MgSn5Te6(1 3 1) surface [C2/m, No. 12], terminated by Te over MgSn5Te4, from the bulk band edges by r2SCAN+rVV10 => IP 4.01 eV
RbS2Sb [P-1, No. 2], Sb-on-S antisite defect, Wyckoff position 2i (0.29, 0.38, 0.62), at the chemical potential limit that most favours the defect by r2SCAN+rVV10 with HSE06 band edges => E_form (EF at midgap) 1.51 eV
Ca2Sb2S5 [P21/c], interstitial S by r2SCAN+rVV10 with HSE06 band edges (remark: further charges may be stable) => 0–0 transition energy for electron capture starting from charge state +2 1.59 eV, lattice relaxation energy for electron capture by the +2 charge state 1.05 eV, mean phonon energy Eph for capture of an electron by the +2 charge state 14 meV, Huang–Rhys factor S (lower bound, electron capture, q = +2) 73.9, classical NMP barrier (e⁻ capture, initial charge state +2) 0.07 eV
CdMgTe2 [Pmn21, No. 31], electron trapped by its own lattice distortion by r2SCAN+rVV10 (remark: no self-trapped carrier was found) => trapping energy E_trap 0.00 eV